Crystal; Space group; Case; Functional; Remark; Result
Ge (germanium); -; Ta_Ge center; HSE; "an unsure finite-size correction; spin-orbit coupling matters here, and is left out; less sure for a partly filled d or f shell; this method missed its lab check"; "acceptor ionization energy (0/-) 0.34 eV; E_CBM - E(0/-) 0.41 eV"
WS2 (2H, freestanding monolayer, 2% biaxial tension) with P in place of one S atom; -; -; dielectric-dependent range-separated hybrid r²SCAN; "depends on the cell's size; a charge is only barely stable; such values missed their lab check"; "E(+/0) - E_VBM 0.04 eV; donor ionization energy (+/0) 2.38 eV; (+1/0) charge transition level relative to the vacuum level -6.28 eV"
rhombohedral yttrium oxide fluoride; R-3m; Nb_Y center; r²SCAN with HSE06 band edges; "less sure for a partly filled d or f shell; the carriers may be the host's own; a charge may not be stable; the host's gap may be too narrow"; "E(0/2-) - E_VBM 6.12 eV; E_CBM - E(0/2-) 0.52 eV; E(2-/3-) - E_VBM 6.31 eV; E_CBM - E(2-/3-) 0.33 eV"
InSb (indium monoantimonide); -; Pt_In center; HSE; "an unsure finite-size correction; spin-orbit coupling matters here, and is left out; less sure for a partly filled d or f shell; a charge may not be stable; this method missed its lab check"; "E(+/0) - E_VBM 0.13 eV; donor ionization energy (+/0) 0.23 eV"
MgZnO2; Pmc21; B_O center, an ordered alloy, on the 2a site with 2 Mg + 2 Zn neighbours at a mean 1.98 Å; r²SCAN with HSE06 band edges + a hydrogenic model with r²SCAN's band mass; the host's gap may be too narrow; "E(+/0) - E_VBM 3.78 eV; donor ionization energy (+/0) 0.08 eV"
GaN (gallium mononitride); -; Fe_Ga-In_Ga associate, net spin 5 μB at charge 0 and 4 μB at charge -1, in a metastable form at charge -1; r²SCAN; "one charge would lose its carrier to a band; this method missed its lab check"; "acceptor ionization energy (0/-) 2.50 eV; E_CBM - E(0/-) -0.13 eV"
Al4Sb3As; P-43m; Ba_Al center, an ordered alloy; r²SCAN+rVV10 with HSE06 band edges; "spin-orbit coupling matters here, and is left out; this method missed its lab check"; "acceptor ionization energy (0/-) 0.67 eV; E_CBM - E(0/-) 0.76 eV"
InAlP2; P-4m2; Cd_Al center; HSE; "may be too deep; not checked against measurements"; "acceptor ionization energy (0/-) 0.20 eV; E_CBM - E(0/-) 2.06 eV"
In3AlAs4; P-43m; Li_In center, an ordered alloy; r²SCAN+rVV10 with HSE06 band edges; "spin-orbit coupling matters here, and is left out; may be too deep; only probably shallow"; "acceptor ionization energy (0/-) 0.04 eV; E_CBM - E(0/-) 0.99 eV"
AlN (aluminium nitride); -; Hf_Al-S_N associate, in its lowest form at each charge; HSE; not checked against measurements; "E(+/0) - E_VBM 4.60 eV; pressure dependence of the (+1/0) level above EV, d(ET − EV)/dP 3 meV/GPa; pressure coefficient of the (+1/0) transition level relative to the conduction band, as depth below the CBM 40 meV/GPa"
tetragonal lead(II) titanate; -; Bi_Ti center; G0W0 from r²SCAN + r²SCAN relaxation energies; "spin-orbit coupling matters here, and is left out; the host's gap is unsure; not converged with the cell's size; not checked against measurements"; E(+/-) - E_VBM 1.08 eV
rutile titanium(IV) oxide; -; Hg_Ti center, net spin 1 μB at charge -1 and 0 μB at charge -2; HISS; "one charge is never the lowest (negative U); depends on the cell's size; this method missed its lab check"; "E(-/2-) - E_VBM 1.14 eV; E_CBM - E(-/2-) 3.01 eV"
tetragonal SrTiO3; I4/mcm; vacancy of Sr, net spin 1 μB at charge -1 and 0 μB at charge -2; HISS; "one charge is never the lowest (negative U); depends on the cell's size; the host itself traps this carrier about as well; may include a distortion of the host itself; this method missed its lab check"; "E(-/2-) - E_VBM 0.78 eV; E_CBM - E(-/2-) 3.28 eV"
monoclinic zirconium(IV) oxide; P21/c; Si_Zr-Ti_Zr associate, in its lowest form at each charge; r²SCAN; not checked against measurements; "acceptor ionization energy (0/-) 3.24 eV; pressure dependence of the (0/-1) level above EV, d(ET − EV)/dP 21 meV/GPa; pressure coefficient of the (0/-1) transition level relative to the conduction band, as depth below the CBM -20 meV/GPa"
Ir atom dissolved interstitially in amorphous Si4O5N2; -; mean over cells' lowest sites; HSE06 on r²SCAN geometries; "not checked against measurements; a learned potential made the glass"; "E(2+/+) - E_VBM 0.69 eV; E(+/0) - E_VBM 1.75 eV; acceptor ionization energy (0/-) 3.38 eV"
MgZnSe2; P-4m2; Sn_Se center, an ordered alloy; r²SCAN+rVV10 with HSE06 band edges; "an unsure finite-size correction; the host's gap may be too narrow"; "E(3+/+) - E_VBM 0.84 eV; E_CBM - E(3+/+) 2.10 eV"